Simulation summary

Compound & Symmetry & Theory & E$_{form}$ [eV/atom] \\
\hline
LaCu4In & F-43m & PET-OMat-S (machine-learned potential) & -0.22 \\